Formula; Symmetry; Theory; Result
Heusler AgAuZn₂; -; r2SCAN; "elastic modulus c11 133 GPa; elastic modulus c12 119 GPa; elastic modulus c44 60.5 GPa"
hexagonal Hf₆NiSi₂; P6̄2m, #189; r2SCAN; V/N 19 Å^3/atom
monoclinic Pd₆AuSn; C2/m, #12; r2SCAN; "optical absorption per unit volume of a small spherical particle in water between 400 and 700 nm 19 μm²/μm³; optical absorption per unit volume of a small spherical particle in water between 700 and 1350 nm 4.8 μm²/μm³"
triclinic SrCo₂(PO₄)₂; P1̄, #2; r²SCAN+U; "electron density-of-states effective mass 27 m_0; N_C (300 K) 3.6e+21 per cm³; ΔE to next CB (same spin) 0.00 eV; DOS effective mass m*_DOS (holes) 17 m_0; effective density of states in the valence band at room temperature 1.7e+21 per cm³; E(VB) − E(VB−1) in the spin channel of the valence-band maximum 0.01 eV"
orthorhombic SrInGa₃; Cmcm, #63; r2SCAN; "Im ε_inter at ħω = 3 eV 16; Im ε_inter at ħω = 5 eV 5.5"
orthorhombic Ag₃Au₈In₂; Cmmm, #65; r2SCAN; "Im ε_inter at ħω = 0.5 eV 100; Im ε_inter at ħω = 0.75 eV 51; Im ε_inter at ħω = 1 eV 44; Im ε_inter at ħω = 1.25 eV 29; Im ε_inter at ħω = 1.5 eV 17; Im ε_inter at ħω = 2 eV 10"
hexagonal Sc₅Sn₃Si; P6₃/mcm, #193; r2SCAN; density of states at the Fermi level with spin-orbit coupling 0.54 per eV per atom
tetragonal SrPdAl₅; P4/mmm, #123; r2SCAN; "optical absorption per unit volume of a small spherical particle in water between 400 and 700 nm 13 μm²/μm³; optical absorption per unit volume of a small spherical particle in water between 700 and 1350 nm 4.8 μm²/μm³"